Computed values

| crystal | case | method | remark | result |
|---|---|---|---|---|
| cluster of 6 Cu atoms on Ta(110) | most favorable lying-down configuration | r²SCAN+rVV10 | - | smallest Cu-Cu separation within the cluster 2.56 Å; minimum distance to surface Ta atoms 2.50 Å; Q_Bader of the cluster -2.34 e; Hirshfeld net spin population N↑ − N↓ of the cluster 0.0 μB; cluster adhesion energy referenced to the unrelaxed gas-phase cluster in its supported shape (positive means bound) 15.69 eV |
| supported Cu_4 cluster on NH₂- and NH-covered β-Si₃N₄(101̄0) (4.5 and 4.5 per nm², respectively) | minimum-energy piled-up or vertical arrangement | r²SCAN+rVV10 | may include a change of the surface itself; an atom lies within the surface | smallest Cu-Cu separation within the cluster 2.27 Å; minimum distance to surface N atoms 1.95 Å; Q_Bader of the cluster -0.09 e; Hirshfeld net spin population N↑ − N↓ of the cluster 0.0 μB; cluster adhesion energy referenced to the unrelaxed gas-phase cluster in its supported shape (positive means bound) 3.61 eV |
| Cu3 cluster adsorbed on monolayer MoSe₂ | minimum-energy piled-up or vertical arrangement | r²SCAN+rVV10 | - | smallest Cu-Cu separation within the cluster 2.29 Å; minimum distance to surface Se atoms 2.37 Å; Q_Bader of the cluster 0.45 e; Hirshfeld net spin population N↑ − N↓ of the cluster 0.2 μB; cluster adhesion energy referenced to the unrelaxed gas-phase cluster in its supported shape (positive means bound) 2.56 eV |
| Cu_5 on clean monoclinic HfO₂(1̄11) | minimum-energy piled-up or vertical arrangement | r²SCAN+rVV10 | - | smallest Cu-Cu separation within the cluster 2.24 Å; minimum distance to surface O atoms 1.85 Å; Q_Bader of the cluster 0.17 e; Hirshfeld net spin population N↑ − N↓ of the cluster 0.8 μB; cluster adhesion energy referenced to the unrelaxed gas-phase cluster in its supported shape (positive means bound) 5.15 eV |
| a 2-atom Cu cluster on Co(0001) | lowest flat-lying form | RPBE | - | smallest Cu-Cu separation within the cluster 2.53 Å; minimum distance to surface Co atoms 2.44 Å; Q_Bader of the cluster -0.03 e; Hirshfeld net spin population N↑ − N↓ of the cluster 0.2 μB; cluster adhesion energy referenced to the unrelaxed gas-phase cluster in its supported shape (positive means bound) 3.37 eV |
| 5-atom Cu cluster on TiN(111), with a full layer of O in the places of the next N, and H on one O in three | minimum-energy piled-up or vertical arrangement | r²SCAN+rVV10 | an idealized termination | smallest Cu-Cu separation within the cluster 2.27 Å; minimum distance to surface O atoms 1.87 Å; Q_Bader of the cluster 0.69 e; Hirshfeld net spin population N↑ − N↓ of the cluster 0.0 μB; cluster adhesion energy referenced to the unrelaxed gas-phase cluster in its supported shape (positive means bound) 3.64 eV |
| supported Cu4 cluster on SiO₂(101) in the α-cristobalite phase (NH₂ density 4.9 nm⁻²) | minimum-energy piled-up or vertical arrangement | r²SCAN+rVV10 | may include a change of the surface itself; the surface is metastable, as it has a lower form | smallest Cu-Cu separation within the cluster 2.22 Å; minimum distance to surface N atoms 1.98 Å; Q_Bader of the cluster -0.08 e; Hirshfeld net spin population N↑ − N↓ of the cluster 0.0 μB; cluster adhesion energy referenced to the unrelaxed gas-phase cluster in its supported shape (positive means bound) 2.47 eV |
| cluster of 5 Cu atoms on the clean β-Mo₂N(001) surface | most favorable lying-down configuration | DFT-PBEsol | - | smallest Cu-Cu separation within the cluster 2.75 Å; minimum distance to surface N atoms 1.96 Å; Q_Bader of the cluster -0.94 e; Hirshfeld net spin population N↑ − N↓ of the cluster 0.0 μB; cluster adhesion energy referenced to the unrelaxed gas-phase cluster in its supported shape (positive means bound) 13.34 eV |